Relaxed structures from a DFT study of Co on Cd's site in CdTe (F-43m)

They can include metastable forms and reference structures, such as a clean host or a free molecule. Learned potentials proposed many of the starting structures, and made any amorphous part.

A periodic cell (Cd127CoTe128, net moment 3 μB), relaxed in HSE06:
256
Lattice="-13.1276 13.1276 13.1276 13.1276 -13.1276 13.1276 13.1276 13.1276 -13.1276" pbc="T T T"
Cd 13.129 9.884 -9.883
Cd 9.885 13.13 -9.883
Te 8.204 8.204 -8.204
Te 14.76 8.231 -8.23
Te 11.49 11.489 -8.206
Te 8.23 14.758 -8.23
Cd 6.562 6.562 -6.563
Cd 13.13 6.58 -6.58
Cd 9.847 9.847 -6.566
Cd 6.579 13.129 -6.579
Te 8.199 4.919 -4.919
Te 14.767 4.932 -4.933
Te 4.918 8.198 -4.919
Te 11.486 8.205 -4.924
Te 8.205 11.485 -4.924
Te 4.932 14.766 -4.933
Cd 6.555 3.278 -3.279
Cd 13.129 3.288 -3.288
Cd 19.694 3.28 -3.281
Cd 3.277 6.554 -3.277
Cd 9.843 6.563 -3.283
Cd 16.411 6.564 -3.284
Cd 6.562 9.842 -3.283
Cd 13.127 9.845 -3.281
Cd 3.288 13.129 -3.288
Cd 9.845 13.127 -3.281
Cd 6.564 16.41 -3.284
Cd 3.28 19.695 -3.281
Te 8.206 1.642 -1.641
Te 14.766 1.643 -1.643
Te 21.335 1.638 -1.638
Te 4.897 4.896 -1.631
Te 11.487 4.924 -1.642
Te 18.052 4.922 -1.641
Te 1.64 8.205 -1.641
Te 8.195 8.195 -1.639
Te 14.77 8.204 -1.641
Te 4.923 11.486 -1.642
Te 11.484 11.484 -1.639
Te 1.643 14.766 -1.644
Te 8.203 14.769 -1.641
Te 4.921 18.052 -1.642
Te 1.638 21.336 -1.638
Te 1.544 1.546 -1.545
Co 0 0.001 0.001
Cd 6.565 0.002 0.001
Cd 13.127 0 0
Cd 19.69 0 0
Cd 3.243 3.243 -0.002
Cd 9.846 3.282 0.001
Cd 16.408 3.282 0
Cd 6.548 6.548 -0.002
Cd 0 6.564 0.001
Cd 13.128 6.564 0
Cd 3.282 9.846 0.001
Cd 9.839 9.839 -0.002
Cd 0 13.127 0
Cd 6.563 13.127 0
Cd 3.282 16.408 -0.001
Cd 0 19.691 0.001
Te 1.545 -1.544 1.545
Te -1.545 1.546 1.546
Te 8.205 -1.64 1.641
Te 14.766 -1.644 1.643
Te 21.335 -1.638 1.64
Te 4.92 1.639 1.639
Te 11.488 1.643 1.644
Te 18.049 1.64 1.641
Te 1.638 4.919 1.64
Te 8.203 4.922 1.642
Te 14.768 4.923 1.643
Te -1.641 8.205 1.641
Te 4.922 8.203 1.642
Te 11.485 8.204 1.641
Te 1.643 11.488 1.644
Te 8.203 11.485 1.64
Te -1.643 14.766 1.644
Te 4.923 14.768 1.642
Te 1.641 18.049 1.641
Te -1.638 21.336 1.638
Cd 3.243 -0.002 3.243
Cd -0.002 3.242 3.245
Cd 6.554 -3.277 3.278
Cd 13.129 -3.289 3.288
Cd 19.694 -3.282 3.281
Cd 9.846 0 3.282
Cd 16.408 -0.001 3.282
Cd 6.561 3.281 3.282
Cd 13.125 3.288 3.288
Cd 19.7 3.277 3.279
Cd -3.278 6.555 3.279
Cd 3.281 6.56 3.281
Cd 9.844 6.565 3.285
Cd 16.412 6.563 3.283
Cd 0 9.846 3.283
Cd 6.564 9.844 3.285
Cd 13.128 9.845 3.281
Cd -3.288 13.129 3.288
Cd 3.287 13.125 3.288
Cd 9.845 13.128 3.281
Cd 0 16.408 3.282
Cd 6.562 16.412 3.282
Cd -3.28 19.695 3.281
Cd 3.277 19.7 3.278
Te 8.198 -4.919 4.919
Te 14.766 -4.933 4.932
Te 4.897 -1.63 4.897
Te 11.486 -1.643 4.924
Te 18.051 -1.642 4.922
Te 1.64 1.638 4.922
Te 8.204 1.642 4.923
Te 14.768 1.642 4.924
Te -1.631 4.896 4.898
Te 4.924 4.924 4.925
Te 11.488 4.933 4.933
Te 18.056 4.918 4.919
Te -4.919 8.198 4.919
Te 1.641 8.203 4.923
Te 8.209 8.209 4.929
Te 14.769 8.205 4.924
Te -1.643 11.486 4.924
Te 4.932 11.488 4.933
Te 11.486 11.487 4.921
Te -4.932 14.767 4.932
Te 1.642 14.768 4.924
Te 8.204 14.769 4.924
Te -1.641 18.052 4.922
Te 4.918 18.057 4.919
Cd 6.548 -0.002 6.549
Cd -0.003 6.548 6.549
Cd 6.562 -6.563 6.562
Cd 13.128 -6.58 6.579
Cd 3.278 -3.277 6.556
Cd 9.843 -3.284 6.563
Cd 16.41 -3.285 6.565
Cd 0 0 6.566
Cd 13.127 0 6.564
Cd -3.279 3.278 6.555
Cd 3.281 3.282 6.562
Cd 9.845 3.285 6.565
Cd 16.411 3.283 6.563
Cd -6.563 6.562 6.562
Cd 6.566 6.566 6.566
Cd 13.125 6.58 6.58
Cd -3.284 9.843 6.563
Cd 3.284 9.844 6.565
Cd 9.85 9.85 6.573
Cd -6.58 13.131 6.579
Cd 0 13.127 6.564
Cd 6.579 13.125 6.58
Cd -3.284 16.411 6.564
Cd 3.283 16.412 6.563
Te 8.203 -8.204 8.204
Te 14.759 -8.231 8.23
Te 4.919 -4.919 8.199
Te 11.485 -4.925 8.205
Te 1.641 -1.641 8.207
Te 8.195 -1.64 8.195
Te 14.769 -1.642 8.204
Te -1.642 1.641 8.206
Te 4.923 1.642 8.204
Te 11.485 1.641 8.204
Te -4.92 4.919 8.199
Te 1.641 4.923 8.204
Te 8.209 4.93 8.21
Te 14.769 4.925 8.205
Te -8.204 8.204 8.204
Te -1.64 8.195 8.195
Te 4.929 8.209 8.21
Te 11.496 8.232 8.231
Te -4.925 11.486 8.205
Te 1.64 11.485 8.204
Te 8.23 11.497 8.231
Te -8.231 14.759 8.23
Te -1.641 14.77 8.204
Te 4.924 14.769 8.205
Cd 9.847 -6.568 9.847
Cd 6.563 -3.284 9.844
Cd 13.127 -3.282 9.845
Cd 3.283 0 9.847
Cd 9.84 -0.002 9.84
Cd 0 3.282 9.847
Cd 6.565 3.285 9.845
Cd 13.128 3.281 9.846
Cd -3.284 6.563 9.844
Cd 3.284 6.565 9.845
Cd -6.567 9.847 9.846
Cd -0.002 9.84 9.84
Cd -3.281 13.127 9.845
Cd 3.281 13.128 9.846
Cd 13.129 -9.883 9.882
Cd 9.85 6.573 9.85
Cd 6.573 9.849 9.851
Cd 13.127 9.885 9.884
Cd -9.884 13.13 9.884
Cd 9.884 13.125 9.885
Te 11.489 -8.209 11.49
Te 8.205 -4.925 11.486
Te 4.924 -1.643 11.487
Te 11.484 -1.64 11.484
Te 1.643 1.643 11.489
Te 8.205 1.641 11.486
Te -1.643 4.923 11.487
Te 4.933 4.933 11.489
Te 11.487 4.922 11.487
Te -4.925 8.206 11.486
Te 1.64 8.204 11.485
Te 8.231 8.231 11.497
Te -8.207 11.491 11.489
Te -1.64 11.484 11.484
Te 4.921 11.487 11.487
Te 11.583 11.583 11.583
Cd 9.883 -9.884 13.129
Cd 6.58 -6.58 13.13
Cd 3.288 -3.288 13.129
Cd 9.845 -3.282 13.127
Cd 0 0 13.127
Cd 6.564 0 13.128
Cd -3.289 3.288 13.129
Cd 3.288 3.288 13.126
Cd 9.846 3.282 13.128
Cd -6.581 6.58 13.129
Cd -0.001 6.564 13.127
Cd 6.58 6.58 13.125
Cd -3.282 9.846 13.127
Cd 3.28 9.846 13.128
Cd -9.883 9.885 13.129
Cd 9.883 9.886 13.127
Te 8.23 -8.231 14.76
Te 4.932 -4.933 14.767
Te 1.643 -1.644 14.766
Te 8.204 -1.641 14.77
Te -1.644 1.643 14.766
Te 4.924 1.642 14.768
Te -4.934 4.933 14.766
Te 1.642 4.923 14.768
Te 8.206 4.925 14.769
Te -8.231 8.232 14.759
Te -1.642 8.204 14.77
Te 4.923 8.205 14.769
Cd 6.565 -3.285 16.411
Cd 3.282 -0.001 16.408
Cd -0.001 3.282 16.408
Cd 6.563 3.284 16.412
Cd -3.285 6.565 16.41
Cd 3.282 6.563 16.411
Te 1.641 1.641 18.049
Te 4.922 -1.642 18.052
Te -1.643 4.922 18.051
Te 4.918 4.919 18.056
Cd 3.28 -3.28 19.694
Cd -0.001 0.001 19.689
Cd -3.282 3.28 19.694
Cd 3.278 3.277 19.699
Te 1.638 -1.637 21.334
Te -1.64 1.639 21.335

A periodic cell (Cd127CoTe128, net moment 3 μB), relaxed in DD-r2SCAN (13.3% exact exchange):
256
Lattice="-13.0834 13.0834 13.0834 13.0834 -13.0834 13.0834 13.0834 13.0834 -13.0834" pbc="T T T"
Cd 13.086 9.853 -9.852
Cd 9.853 13.086 -9.852
Te 8.176 8.176 -8.176
Te 14.709 8.205 -8.204
Te 11.45 11.451 -8.179
Te 8.204 14.709 -8.204
Cd 13.085 6.559 -6.559
Cd 6.558 13.086 -6.558
Cd 6.54 6.54 -6.54
Cd 9.813 9.814 -6.544
Te 8.17 4.902 -4.902
Te 14.717 4.917 -4.917
Te 4.901 8.171 -4.902
Te 11.447 8.178 -4.908
Te 8.177 11.448 -4.907
Te 4.916 14.717 -4.917
Cd 6.533 3.267 -3.267
Cd 13.085 3.278 -3.278
Cd 19.628 3.269 -3.269
Cd 3.266 6.533 -3.267
Cd 9.81 6.541 -3.272
Cd 16.355 6.542 -3.273
Cd 6.54 9.81 -3.272
Cd 13.083 9.812 -3.269
Cd 3.277 13.086 -3.278
Cd 9.812 13.083 -3.269
Cd 6.542 16.356 -3.273
Cd 3.269 19.628 -3.269
Te 8.178 1.636 -1.635
Te 14.716 1.638 -1.638
Te 21.263 1.633 -1.632
Te 4.878 4.879 -1.625
Te 11.448 4.907 -1.637
Te 17.991 4.905 -1.636
Te 1.635 8.178 -1.635
Te 8.166 8.166 -1.634
Te 14.72 8.176 -1.635
Te 4.906 11.448 -1.637
Te 11.445 11.445 -1.633
Te 1.638 14.717 -1.638
Te 8.175 14.72 -1.635
Te 4.905 17.991 -1.636
Te 1.633 21.264 -1.633
Te 1.535 1.536 -1.535
Co 0 0 0.001
Cd 6.542 0 0
Cd 13.083 0 0
Cd 19.624 0 0
Cd 3.23 3.231 -0.002
Cd 9.813 3.271 0
Cd 16.352 3.271 0
Cd 0 6.543 0
Cd 6.524 6.525 -0.002
Cd 13.083 6.542 0
Cd 3.271 9.814 0.001
Cd 9.805 9.806 -0.002
Cd 0 13.083 0
Cd 6.541 13.083 0
Cd 3.271 16.353 0
Cd 0 19.625 0
Te 1.535 -1.535 1.536
Te -1.536 1.536 1.536
Te 8.178 -1.635 1.636
Te 14.716 -1.638 1.639
Te 21.263 -1.633 1.633
Te 4.903 1.633 1.633
Te 11.45 1.638 1.638
Te 17.988 1.635 1.636
Te 1.633 4.903 1.633
Te 8.175 4.906 1.636
Te 14.718 4.907 1.637
Te -1.636 8.178 1.636
Te 4.905 8.176 1.636
Te 11.446 8.176 1.635
Te 8.176 11.446 1.635
Te 1.638 11.45 1.639
Te -1.639 14.717 1.638
Te 4.907 14.718 1.637
Te 1.635 17.988 1.636
Te -1.633 21.264 1.633
Cd 3.23 -0.002 3.231
Cd -0.003 3.231 3.231
Cd 6.533 -3.266 3.267
Cd 13.085 -3.278 3.278
Cd 19.628 -3.269 3.27
Cd 9.813 0.001 3.272
Cd 16.352 0 3.271
Cd 6.538 3.27 3.27
Cd 13.081 3.278 3.278
Cd 19.633 3.267 3.267
Cd -3.267 6.533 3.267
Cd 3.269 6.539 3.27
Cd 9.811 6.543 3.273
Cd 16.356 6.541 3.272
Cd 0 9.814 3.272
Cd 6.542 9.811 3.273
Cd 13.083 9.812 3.27
Cd -3.278 13.086 3.278
Cd 3.277 13.081 3.278
Cd 9.812 13.084 3.269
Cd -0.001 16.353 3.271
Cd 6.54 16.357 3.273
Cd -3.27 19.628 3.27
Cd 3.266 19.634 3.267
Te 8.17 -4.902 4.902
Te 14.717 -4.917 4.917
Te 4.878 -1.625 4.879
Te 11.448 -1.637 4.908
Te 17.99 -1.636 4.906
Te 1.633 1.633 4.904
Te 8.175 1.636 4.906
Te 14.718 1.637 4.907
Te -1.626 4.879 4.879
Te 4.907 4.907 4.908
Te 11.449 4.917 4.917
Te 17.995 4.902 4.902
Te -4.903 8.171 4.902
Te 1.636 8.176 4.906
Te 8.181 8.181 4.913
Te 14.719 8.178 4.908
Te -1.637 11.448 4.907
Te 4.917 11.449 4.917
Te 11.448 11.448 4.905
Te -4.917 14.717 4.917
Te 1.636 14.718 4.907
Te 8.177 14.719 4.908
Te -1.636 17.991 4.906
Te 4.901 17.996 4.902
Cd 6.54 -6.54 6.541
Cd 3.266 -3.266 6.534
Cd 9.81 -3.272 6.541
Cd 16.355 -3.273 6.543
Cd 0 0.001 6.544
Cd 6.524 -0.002 6.525
Cd 13.083 0 6.542
Cd -3.267 3.267 6.534
Cd 3.269 3.27 6.54
Cd 9.811 3.274 6.543
Cd 16.356 3.272 6.541
Cd -6.541 6.54 6.54
Cd -0.003 6.525 6.525
Cd 6.543 6.543 6.544
Cd -3.273 9.81 6.541
Cd 3.273 9.811 6.543
Cd 0 13.083 6.542
Cd -3.274 16.356 6.543
Cd 3.272 16.356 6.541
Cd 13.085 -6.559 6.559
Cd 13.08 6.559 6.559
Cd 9.816 9.817 6.55
Cd -6.559 13.086 6.559
Cd 6.558 13.081 6.559
Te 8.176 -8.176 8.176
Te 14.708 -8.205 8.205
Te 4.902 -4.902 8.171
Te 11.447 -4.908 8.178
Te 1.635 -1.635 8.179
Te 8.166 -1.634 8.167
Te 14.72 -1.635 8.177
Te -1.636 1.636 8.179
Te 4.905 1.636 8.177
Te 11.446 1.635 8.177
Te -4.903 4.902 8.171
Te 1.635 4.906 8.176
Te 8.181 4.913 8.182
Te 14.719 4.908 8.178
Te -8.177 8.177 8.176
Te -1.635 8.167 8.167
Te 4.913 8.182 8.182
Te 11.458 8.205 8.205
Te -4.908 11.448 8.178
Te 1.635 11.446 8.177
Te 8.204 11.458 8.205
Te -8.205 14.709 8.205
Te -1.636 14.72 8.176
Te 4.907 14.719 8.178
Cd 9.813 -6.545 9.814
Cd 6.54 -3.272 9.811
Cd 13.083 -3.27 9.812
Cd 3.271 0.001 9.815
Cd 9.805 -0.002 9.806
Cd 0 3.271 9.815
Cd 6.543 3.274 9.812
Cd 13.083 3.27 9.813
Cd -3.273 6.541 9.811
Cd 3.273 6.543 9.812
Cd 9.817 6.551 9.817
Cd -6.546 9.814 9.814
Cd -0.003 9.806 9.806
Cd 6.55 9.817 9.817
Cd -3.27 13.083 9.812
Cd 3.269 13.084 9.813
Cd 13.086 -9.853 9.853
Cd 13.08 9.853 9.853
Cd -9.853 13.086 9.853
Cd 9.853 13.081 9.853
Te 8.177 -4.908 11.448
Te 4.907 -1.637 11.449
Te 11.445 -1.633 11.445
Te 8.176 1.635 11.447
Te -1.638 4.907 11.449
Te 4.917 4.917 11.45
Te 11.448 4.905 11.449
Te -4.909 8.178 11.448
Te 1.634 8.177 11.447
Te -1.634 11.445 11.445
Te 4.904 11.448 11.449
Te 11.45 -8.18 11.451
Te 1.638 1.639 11.451
Te 8.205 8.205 11.458
Te -8.181 11.451 11.451
Te 11.548 11.549 11.549
Cd 9.852 -9.853 13.086
Cd 6.558 -6.559 13.086
Cd 3.277 -3.278 13.086
Cd 9.812 -3.27 13.083
Cd 0 0 13.084
Cd 6.542 0 13.084
Cd -3.279 3.278 13.086
Cd 3.277 3.278 13.082
Cd 9.812 3.27 13.084
Cd -0.001 6.542 13.084
Cd -6.56 6.559 13.086
Cd 6.559 6.559 13.081
Cd -3.271 9.813 13.083
Cd 3.269 9.813 13.084
Cd -9.853 9.853 13.086
Cd 9.853 9.853 13.081
Te 8.204 -8.205 14.709
Te 4.917 -4.917 14.717
Te 1.638 -1.638 14.717
Te 8.176 -1.635 14.721
Te -1.639 1.638 14.716
Te 4.907 1.637 14.719
Te -4.918 4.917 14.717
Te 1.636 4.907 14.719
Te 8.178 4.908 14.72
Te -8.205 8.205 14.709
Te -1.636 8.177 14.721
Te 4.907 8.178 14.72
Cd 6.542 -3.273 16.356
Cd 3.271 0 16.353
Cd -0.001 3.271 16.353
Cd 6.541 3.273 16.357
Cd -3.274 6.543 16.356
Cd 3.272 6.541 16.357
Te 4.905 -1.636 17.991
Te 1.635 1.635 17.988
Te -1.637 4.906 17.991
Te 4.902 4.902 17.996
Cd 3.269 -3.269 19.628
Cd -0.001 0 19.624
Cd -3.27 3.27 19.628
Cd 3.266 3.267 19.633
Te 1.632 -1.632 21.264
Te -1.633 1.633 21.264

A periodic cell (Cd127CoTe128, net moment 3 μB), relaxed in r2SCAN:
256
Lattice="-13.1149 13.1149 13.1149 13.1149 -13.1149 13.1149 13.1149 13.1149 -13.1149" pbc="T T T"
Cd 13.12 9.886 -9.884
Cd 9.884 13.119 -9.883
Te 8.196 8.197 -8.196
Te 14.744 8.23 -8.229
Te 11.479 11.479 -8.201
Te 8.228 14.743 -8.228
Cd 6.556 6.557 -6.557
Cd 13.118 6.578 -6.578
Cd 9.838 9.839 -6.562
Cd 6.576 13.117 -6.577
Te 8.189 4.914 -4.914
Te 14.752 4.931 -4.931
Te 4.912 8.189 -4.914
Te 11.475 8.198 -4.92
Te 8.197 11.474 -4.92
Te 4.93 14.752 -4.931
Cd 6.548 3.274 -3.275
Cd 13.117 3.287 -3.287
Cd 19.676 3.276 -3.276
Cd 3.273 6.548 -3.275
Cd 9.833 6.557 -3.281
Cd 16.395 6.558 -3.281
Cd 6.556 9.833 -3.281
Cd 13.115 9.836 -3.277
Cd 3.286 13.117 -3.287
Cd 9.835 13.114 -3.277
Cd 6.557 16.395 -3.281
Cd 3.276 19.678 -3.276
Te 8.197 1.64 -1.639
Te 14.751 1.643 -1.642
Te 21.317 1.636 -1.635
Te 4.885 4.886 -1.628
Te 11.476 4.919 -1.641
Te 18.034 4.916 -1.639
Te 1.638 8.197 -1.639
Te 8.184 8.184 -1.638
Te 14.756 8.195 -1.639
Te 4.918 11.475 -1.641
Te 11.472 11.472 -1.637
Te 1.642 14.751 -1.643
Te 8.194 14.756 -1.639
Te 4.916 18.035 -1.64
Te 1.636 21.319 -1.636
Te 1.52 1.521 -1.519
Co 0 0.001 0.001
Cd 6.557 0.001 0
Cd 13.114 0 0
Cd 19.672 0 0.001
Cd 3.23 3.231 -0.004
Cd 9.837 3.279 0
Cd 16.391 3.279 0
Cd 6.537 6.537 -0.003
Cd -0.001 6.556 0
Cd 13.114 6.557 0
Cd 3.278 9.837 0
Cd 9.827 9.828 -0.003
Cd 0 13.115 0
Cd 6.556 13.114 0
Cd 3.278 16.392 0
Cd 0.001 19.674 0
Te 1.521 -1.518 1.521
Te -1.519 1.52 1.522
Te 8.197 -1.638 1.639
Te 14.75 -1.643 1.643
Te 21.317 -1.636 1.637
Te 4.913 1.637 1.637
Te 11.477 1.643 1.643
Te 18.031 1.639 1.64
Te 1.636 4.913 1.637
Te 8.195 4.917 1.64
Te 14.753 4.919 1.641
Te -1.639 8.197 1.64
Te 4.916 8.195 1.64
Te 11.473 8.196 1.639
Te 1.642 11.477 1.643
Te 8.195 11.473 1.639
Te -1.643 14.752 1.643
Te 4.918 14.753 1.641
Te 1.639 18.032 1.639
Te -1.635 21.318 1.637
Cd 3.231 -0.003 3.232
Cd -0.005 3.231 3.232
Cd 6.548 -3.273 3.274
Cd 13.116 -3.287 3.287
Cd 19.676 -3.276 3.277
Cd 9.837 0.001 3.28
Cd 16.391 0 3.279
Cd 6.553 3.277 3.277
Cd 13.112 3.287 3.287
Cd 19.681 3.274 3.275
Cd -3.274 6.548 3.275
Cd 3.276 6.553 3.278
Cd 9.834 6.559 3.281
Cd 16.395 6.557 3.281
Cd 0 9.837 3.279
Cd 6.558 9.834 3.281
Cd 13.115 9.836 3.277
Cd -3.287 13.118 3.287
Cd 3.286 13.112 3.287
Cd 9.835 13.115 3.277
Cd 0 16.392 3.279
Cd 6.556 16.396 3.28
Cd -3.276 19.677 3.276
Cd 3.274 19.682 3.274
Te 8.189 -4.913 4.914
Te 14.751 -4.931 4.93
Te 4.886 -1.628 4.887
Te 11.475 -1.641 4.919
Te 18.034 -1.64 4.917
Te 1.636 1.637 4.915
Te 8.195 1.641 4.918
Te 14.753 1.641 4.92
Te -1.629 4.886 4.887
Te 4.919 4.919 4.92
Te 11.477 4.931 4.931
Te 18.039 4.913 4.914
Te -4.914 8.189 4.914
Te 1.639 8.195 4.918
Te 8.201 8.202 4.926
Te 14.754 8.198 4.92
Te -1.642 11.476 4.919
Te 4.93 11.477 4.931
Te 11.475 11.476 4.916
Te -4.931 14.753 4.93
Te 1.641 14.754 4.919
Te 8.197 14.754 4.92
Te -1.64 18.035 4.917
Te 4.913 18.04 4.913
Cd 3.274 -3.274 6.549
Cd 6.538 -0.002 6.539
Cd -3.275 3.274 6.55
Cd -0.003 6.538 6.539
Cd 6.556 -6.557 6.556
Cd 13.116 -6.578 6.577
Cd 9.833 -3.281 6.557
Cd 16.394 -3.282 6.558
Cd 0 0 6.558
Cd 13.114 0 6.558
Cd 3.277 3.277 6.555
Cd 9.834 3.282 6.559
Cd 16.395 3.28 6.557
Cd -6.558 6.557 6.557
Cd 6.559 6.559 6.56
Cd 13.112 6.578 6.578
Cd -3.281 9.834 6.557
Cd 3.281 9.834 6.559
Cd 9.841 9.842 6.567
Cd -6.578 13.118 6.577
Cd 0 13.115 6.557
Cd 6.577 13.112 6.578
Cd -3.281 16.396 6.558
Cd 3.28 16.395 6.557
Te 8.196 -8.197 8.197
Te 14.742 -8.23 8.229
Te 4.913 -4.914 8.19
Te 11.474 -4.921 8.198
Te 1.639 -1.639 8.199
Te 8.184 -1.638 8.185
Te 14.755 -1.64 8.196
Te -1.64 1.639 8.199
Te 4.917 1.641 8.196
Te 11.473 1.639 8.197
Te -4.915 4.913 8.19
Te 1.64 4.917 8.196
Te 8.202 4.926 8.203
Te 14.754 4.921 8.198
Te -8.197 8.197 8.196
Te -1.639 8.184 8.185
Te 4.925 8.202 8.202
Te 11.487 8.23 8.229
Te -4.921 11.476 8.197
Te 1.638 11.474 8.196
Te 8.229 11.487 8.23
Te -8.23 14.744 8.228
Te -1.639 14.756 8.195
Te 4.919 14.754 8.198
Cd 9.838 -6.563 9.839
Cd 6.556 -3.281 9.835
Cd 13.114 -3.278 9.836
Cd 3.279 0.001 9.839
Cd 9.828 -0.003 9.829
Cd 0 3.279 9.839
Cd 6.559 3.282 9.836
Cd 13.115 3.278 9.836
Cd -3.282 6.557 9.834
Cd 3.281 6.559 9.835
Cd 9.841 6.568 9.842
Cd -6.563 9.839 9.838
Cd -0.004 9.828 9.828
Cd 6.566 9.842 9.842
Cd -3.278 13.115 9.836
Cd 3.276 13.115 9.836
Cd 13.118 -9.885 9.885
Cd 13.11 9.886 9.885
Cd -9.885 13.121 9.884
Cd 9.884 13.111 9.885
Te 11.478 -8.203 11.48
Te 8.198 -4.921 11.476
Te 4.919 -1.641 11.477
Te 11.472 -1.637 11.473
Te 1.642 1.643 11.479
Te 8.196 1.639 11.474
Te -1.643 4.919 11.476
Te 4.931 4.932 11.478
Te 11.476 4.918 11.477
Te -4.921 8.199 11.475
Te 1.638 8.196 11.474
Te 8.229 8.23 11.487
Te -8.203 11.48 11.479
Te -1.638 11.473 11.472
Te 4.916 11.476 11.477
Te 11.595 11.596 11.596
Cd 9.885 -9.885 13.121
Cd 6.577 -6.578 13.118
Cd 3.287 -3.287 13.118
Cd 9.836 -3.278 13.115
Cd -0.001 0 13.115
Cd 6.558 0 13.115
Cd -3.288 3.287 13.117
Cd 3.286 3.288 13.113
Cd 9.836 3.278 13.116
Cd -6.579 6.578 13.117
Cd -0.002 6.558 13.115
Cd 6.578 6.578 13.113
Cd -3.279 9.837 13.115
Cd 3.276 9.836 13.115
Cd -9.885 9.886 13.12
Cd 9.885 9.885 13.111
Te 8.229 -8.23 14.744
Te -8.23 8.23 14.743
Te 4.931 -4.931 14.753
Te 1.642 -1.643 14.751
Te 8.196 -1.639 14.756
Te -1.644 1.643 14.751
Te 4.919 1.642 14.754
Te -4.932 4.931 14.752
Te 1.64 4.919 14.754
Te 8.198 4.921 14.755
Te -1.641 8.196 14.756
Te 4.919 8.198 14.755
Cd 6.558 -3.281 16.395
Cd 3.278 0 16.391
Cd -0.001 3.279 16.391
Cd 6.557 3.281 16.396
Cd -3.282 6.558 16.395
Cd 3.28 6.557 16.396
Te 4.917 -1.639 18.034
Te 1.638 1.639 18.031
Te -1.641 4.917 18.034
Te 4.913 4.914 18.04
Cd 3.276 -3.275 19.676
Cd -0.001 0 19.672
Cd -3.277 3.276 19.676
Cd 3.273 3.274 19.681
Te 1.635 -1.635 21.317
Te -1.637 1.636 21.317
